First-principles data

PET-MAD-S 1.6 (machine-learned potential) run on Sc2InAlN4 (scandium indium aluminum nitride) (R-3m) finished: formation energy = -1.40 eV per atom
r2SCAN meta-GGA run on RbYS2 (rubidium yttrium sulfide) (R-3m) finished: lowest optical phonon at the zone centre (negative if imaginary) = 77.78 cm⁻¹, mean electronic relative permittivity = 4.409, long-wavelength refractive index (mean over directions) = 2.100, birefringence (extraordinary less ordinary index) = -0.206
optB86b-vdW run on Y3PtZn2 (P-3m1) finished: formation energy = -0.69 eV per atom
r2SCAN meta-GGA run on Sn7C (Pmm2), +1.5% uniaxial strain along [001] finished: volume = 29.7 Å³ per atom